In experiments on the (110) surface of GaAs (F-43m), the surface energy is 0.76 J/m² (single crystal, (110) face, double cantilever beam). the ZB gallium arsenide(110) surface (16.3 Å slab) was studied in MS2 (remark: doubtful: it includes the strain energy of another functional's geometry), where its E_surf equals 0.7 J m⁻².

In the lab, Mg (P63/mmc) shows a mean surface energy of 0.79 J/m². Within PBEsol, the hcp magnesium(10-10) surface (P6₃/mmc) (22.0 Å slab) is found to have an E_surf of 0.7 J m⁻².

Within PET-OMat-S (machine-learned potential), the (010) surface of CoNi2Al3 (P21/m) (8.0 Å film) is found to have an E_surf of 1.7 J m⁻².

Within PET-OMAD-S (machine-learned potential), the ordered AlP₀.₅As₀.₂₅Sb₀.₂₅(010) surface (Cm) (4.1 Å slab) is found to have an E_surf of 0.7 J m⁻².